Task: estimate the HSE06 (partly with r2SCAN force constants) + T-matrix and Boltzmann transport result for As on Ga's site in ZnInGaO4 in R3m (ordered model, neutral, 1e20 defects/cm³, 300 K, relaxation-time approximation) (remark: the same calculation in r2SCAN missed its lab check; the real, disordered material conducts heat much less well).
Answer: phonon frequency (below which 50% of the heat is carried) 1.3 THz and phonon mean free path (below which 50% of the heat is carried) 230 nm

Q: What does DFT (r2SCAN) give for an In atom (bonded to 5 O and 1 H; to 5 O without the defect; 2.08 Å from the defect) at interstitial H (charge -1; as H on metal; nearest metals Ga at 1.8 Å, In at 2.1 Å, Zn at 2.6 Å, Zn at 2.7 Å and In at 3.0 Å) in a-In–Ga–Zn–O with cation ratio In:Ga:Zn = 2:1:1 (remark: not checked against measurements; a learned potential made the glass; usually not the lowest form at this charge; without the cell's charged background, about 0.2 eV higher per unit of positive charge; with the core hole its sign may differ)?
A: The initial-state In 1s binding-energy shift (relative to its element's mean in the defect-free film) is -0.12 eV and the initial-state In 1s binding-energy shift (relative to the same atom without the defect) is -0.22 eV.